{"compound": "Ca₂AsI", "space_group": "R3̄m", "system": "(112̄0) facet, 10.8 Å thick", "method": "r²SCAN", "electron affinity [eV]": 2.33}